When the (11-20) surface of Li2ZrF6 (P-31m) (7.5 Å film) is calculated with vdW-DF2, the valence band maximum below the vacuum level is 8.13 eV.

We ran r2SCAN+rVV10 on a neutral missing Se atom (v_Se) (site 6 of 7) in trigonal TaW₃Se₇Te (P3m1) (48-site supercell) and found that its average outward movement of the atoms coordinating the defect site is -0.080 Å and its maximum host-atom displacement is 0.115 Å.

We ran PBEsol on La8As3Se5 (R-3m) and found that its average DOS within approximately ±0.4 eV of the Fermi level is 0.482 states/eV per atom.

When a substitutional Ca impurity at the Ba site (Ca_Ba) in tetragonal Ba₂IrO₄ (I4/mmm) (1 out of 10) is calculated with r2SCAN, the average DOS within approximately ±0.4 eV of the Fermi level is 0.456 states/eV per atom.

We ran rVV10 on rhombohedral SrMgBiI (R3̄m) and found that its enthalpy of formation is -1.13 eV/atom.

We ran r2SCAN+D3(BJ)-ATM on a neutral Al antisite on the Ga site (Al_Ga) in orthorhombic GaAlBN₃ (Cmc2₁) (24-atom host supercell, chemical potentials taken from the elemental phases) and found that its formation enthalpy is -1.98 eV.

When tetragonal Y₅Ru₄Ni (P4/mmm) is calculated with r2SCAN+rVV10, the average DOS within approximately ±0.2 eV of the Fermi level is 0.482 states/eV per atom.

When hexagonal Au₆AgSn (P6̄m2) is calculated with r2SCAN, the length of lattice vector a is 5.872 Å and the unit cell dimension c is 4.857 Å.

When the (100) surface of GeSiC2 (Ama2) (10.6 Å film) is calculated with rMS-RPBEl, the average DOS within approximately ±0.2 eV of the Fermi level is 0.238 states/eV per atom.

When the (110) surface of USb (Pm-3m) (10.4 Å film) is calculated with PBEsol+SOC, the net spin moment is 1.30 μB/atom.

When P substituting for N (next to 4 Sc and 2 Y) in Y2Sc5AlN8 (C2/m) (1 in 16) is calculated with SCAN+rVV10 (remark: doubtful: it includes the strain energy of another functional's geometry), the ΔE_sub is 3.59 eV.

When triclinic Cs₂Hg₃Ge₂S₈(110) surface (P1̄) (d_slab = 8.0 Å) is calculated with LDA (remark: doubtful: it includes the strain energy of another functional's geometry), the surface energy σ is 0.33 J/m2.

When a substitutional Zn impurity at the Mn site (Zn_Mn) in tetragonal LaYMn₄Si₄ (P4/mmm) (1 out of 12) is calculated with r2SCAN (remark: doubtful: the cells may be in different spin or electronic states, so their differences needn't come from the stated change), the average DOS within approximately ±0.4 eV of the Fermi level is 0.551 states/eV per atom, the spin polarization near the Fermi level is -35.34 %, the total spin magnetic moment of the cell is 38.7 μ_B and the maximum local spin moment is 3.666 μ_B.

When Bi substituting for Si in InSiTe3 (P-31m) (1 in 6) is calculated with optB86b-vdW (remark: doubtful: it includes the strain energy of another functional's geometry), the ΔE_sub is 1.06 eV.

We ran PBEsol+DMFT on monoclinic HfZr₂Cr₂N₅ (C2/m) and found that its largest paramagnetic-state d-shell local moment at long times is 2.341 μ_B and its maximum equal-time d-shell moment is 2.777 μ_B.

We ran LDA on the (110) surface of CaAgGa4 (C2/m) (5.1 Å film) (remark: doubtful: it includes the strain energy of another functional's geometry) and found that its surface energy σ is 0.84 J/m2.

We ran LDA on romarchite (SnO) and found that its average DOS within approximately ±0.4 eV of the Fermi level is 0.055 states/eV per atom.

We ran PBEsol on HfAu4Hg (C2/m) and found that its average DOS within approximately ±0.4 eV of the Fermi level is 0.330 states/eV per atom.

When orthorhombic MgGa(110) surface (Cmcm) (d_slab = 11.0 Å) is calculated with TM, the work function φ is 3.46 eV.

When tetragonal La₅PtZn₄(101) surface (P4/mmm) (d_slab = 14.5 Å) is calculated with r2SCAN, the work function φ is 3.07 eV.

When triclinic Hf₅CdSi₄ (P1) (closely spaced dopants) is calculated with r2SCAN, the average DOS within approximately ±0.4 eV of the Fermi level is 0.453 states/eV per atom.

When orthorhombic TaNbW₆(010) surface (Imm2) (d_slab = 4.5 Å) is calculated with r2SCAN+SOC, the work function φ is 4.67 eV.

We ran r2SCAN on a neutral missing Cu atom (v_Cu) (next to 4 Co, 6 Cu and 2 Pt) in orthorhombic Co₂PtCu₅ (Cmmm) (32-site supercell) and found that its average outward movement of the atoms coordinating the defect site is -0.028 Å and its maximum host-atom displacement is 0.059 Å.

When a neutral H interstitial in WMo3 (Pm-3n) (32-atom cell, W-rich) is calculated with r2SCAN-L (remark: doubtful: it includes the strain energy of another functional's geometry), the formation enthalpy is 0.29 eV.